When an individual Mg atom on the (100) surface of W is calculated with r²SCAN+rVV10 (remark: this method missed its lab check on barriers; the program warned about an electronic state; the slab's magnetism may be an artefact), the activation energy for adatom hopping in the second easiest direction is 0.706 eV. When a single Al adatom on Si(100)-(2×1), with one OH and one H on each dimer, and every OH on the same side of the row is calculated with r²SCAN+rVV10 (remark: this method missed its lab check on barriers; the adatom is only metastable, as it can react with the surface; may depend on the cell and k-mesh), the activation energy for adatom hopping in the second easiest direction is 0.784 eV. We ran DFT (PBEsol) on an individual Ag atom on an uncovered InAs(110) substrate (remark: the same calculation in r2SCAN+rVV10 missed its lab check on barriers; the program warned about an electronic state) and found that its activation energy for adatom hopping in the second easiest direction is 0.840 eV.